- cryolite-type Na3YCl6 [P21/c]: GGA-PBE formation energy -2.1 eV atom⁻¹
- Ba2SrY4O9 (barium strontium yttrium oxide) [#161]: BEEF-vdW formation energy -3.3 eV atom⁻¹
- DyAuSi (dysprosium gold silicide) [#186]: r2SCAN meta-GGA formation energy -0.9 eV atom⁻¹
- Lu2CdTe4 (lutetium cadmium telluride) [#227]: r2SCAN+rVV10 formation energy -1.2 eV atom⁻¹
- BBaO4Y [#187]: r2SCAN meta-GGA formation energy -3.3 eV atom⁻¹
- AuIBr [P-1]: optB86b-vdW formation energy -0.1 eV atom⁻¹
- AgC2KO5 [#1]: r2SCANh formation energy -1.4 eV atom⁻¹
- Cl2F6FeTa [#83]: r2SCAN+U formation energy -2.6 eV atom⁻¹
- ZrMn6P4 (zirconium manganese phosphide) [#187]: GGA-PBE formation energy -0.7 eV atom⁻¹
- Fe-Co compound Fe3Co5 [#115]: r2SCAN+rVV10 formation energy -0.1 eV atom⁻¹
- Cu4WSe5 (copper tungsten selenide) [#82]: r2SCAN+rVV10 formation energy -0.2 eV atom⁻¹
- KTaF6 (potassium tantalum fluoride) [#225]: GGA-PBE formation energy -3.3 eV atom⁻¹
- Cl4Cs2F2V [#12]: r2SCAN+rVV10 formation energy -2.4 eV atom⁻¹
- Ra3PbO5 (radium lead oxide) [#130]: r2SCAN meta-GGA formation energy -2.2 eV atom⁻¹
- Li3NiCu5Ge3 (lithium nickel copper germanide) [#187]: r2SCAN meta-GGA formation energy -0.2 eV atom⁻¹
- NaLiGaSb [F-43m]: HSE06 hybrid DFT formation energy -0.3 eV atom⁻¹